Task: estimate the r2SCAN result for orthorhombic CuSnSbS4 in No. 74.
Answer: rms atomic displacement of copper per Cartesian direction at 298 K 0.128 Å, rms atomic displacement of tin per Cartesian direction at 298 K 0.106 Å, rms atomic displacement of antimony per Cartesian direction at 298 K 0.118 Å and rms atomic displacement of sulfur per Cartesian direction at 298 K 0.104 Å

Task: estimate the r2SCAN+U result for spinel MgCo2O4.
Answer: electron Fröhlich parameter αe 1.00, electron polaron stabilization energy 81 meV, effective mass of the electron polaron 1.3 mₑ, Fröhlich coupling constant α for holes 2.58 and mean energy of the longitudinal polar phonons 79 meV